Calculated properties

## AlN (wurtzite), (0001) film strained biaxially by -3%, single-domain switching through the nonpolar layered hexagonal structure
LDA results
half the switched polarization along c: 151.7 μC/cm²

## wurtzite GaN with B on 16.7% of the cation sites, (0001) film at +2% biaxial strain, one quasi-random Ga40B8N48 cell, uniform polarization reversal through the layered hexagonal structure
r²SCAN+rVV10 results
half the switched polarization along c: 137.9 μC/cm²
mean anion displacement relative to the cations: 1.203 Å
anion effective charge Z$_{eff}$ averaged over its displacement: -3.02 e

## scandium-doped wurtzite GaN (41.7% of cation sites), zero pressure, single Ga$_{28}$Sc$_{20}$N$_{48}$ SQS realization, uniform (no nucleation or domain walls) switching through the layered hexagonal structure
r²SCAN+rVV10 results
half the switched polarization along c: 111.4 μC/cm²
mean anion displacement relative to the cations: 1.141 Å
anion effective charge Z$_{eff}$ averaged over its displacement: -3.04 e

## boron-doped wurtzite AlN (4.17% of cation sites), (0001) film, -3% biaxial strain, Al$_{46}$B$_2$N$_{48}$ SQS cell, homogeneous polarization switching via the h-BN-like structure
LDA results
half the switched polarization along c: 153.8 μC/cm²

## wurtzite GaN with Gd on 16.7% of the cation sites, (0001) film at +1% biaxial strain, one quasi-random Ga40Gd8N48 cell, uniform polarization reversal through the layered hexagonal structure
r²SCAN results
half the switched polarization along c: 116.0 μC/cm²

## yttrium-doped wurtzite Al$_{0.67}$Sc$_{0.33}$N (8.33% of cation sites), (0001) film, +1% biaxial strain, Al$_{28}$Sc$_{16}$Y$_4$N$_{48}$ SQS cell, homogeneous polarization switching via the h-BN-like structure
r²SCAN results
half the switched polarization along c: 95.4 μC/cm²

## yttrium-doped wurtzite GaN (33.3% of cation sites), (0001) film, +1% biaxial strain, Ga$_{32}$Y$_{16}$N$_{48}$ SQS cell, homogeneous polarization switching via the h-BN-like structure
GGA-PBEsol results
half the switched polarization along c: 100.6 μC/cm²

## wurtzite-type GaN doped with zinc on 2.08% of the cation sites and oxygen on 2.08% of the anion sites, zero pressure, single Ga$_{47}$ZnN$_{47}$O SQS realization, uniform (no nucleation or domain walls) switching through the layered hexagonal structure
r²SCAN results
half the switched polarization along c: 132.4 μC/cm²

## wurtzite AlN co-doped with B (12.5% of cation sites) and Y (12.5% of cation sites), zero pressure, single Al$_{36}$B$_6$Y$_6$N$_{48}$ SQS realization, uniform (no nucleation or domain walls) switching through the layered hexagonal structure
LDA results
half the switched polarization along c: 130.3 μC/cm²

## boron-doped wurtzite Al$_{0.67}$Sc$_{0.33}$N (2.08% of cation sites), zero pressure, single Al$_{31}$Sc$_{16}$BN$_{48}$ SQS realization, uniform (no nucleation or domain walls) switching through the layered hexagonal structure
GGA-PBEsol results
half the switched polarization along c: 107.5 μC/cm²

## scandium-doped wurtzite AlN (37.5% of cation sites), zero pressure, single Al$_{30}$Sc$_{18}$N$_{48}$ SQS realization, uniform (no nucleation or domain walls) switching through the layered hexagonal structure
LDA results
half the switched polarization along c: 104.5 μC/cm²

## scandium-doped wurtzite AlN (50% of cation sites), (0001) film, +2% biaxial strain, Al$_{24}$Sc$_{24}$N$_{48}$ SQS cell, homogeneous polarization switching via the h-BN-like structure
r²SCAN+rVV10 results
half the switched polarization along c: 51.7 μC/cm²
mean anion displacement relative to the cations: 0.471 Å
anion effective charge Z$_{eff}$ averaged over its displacement: -3.25 e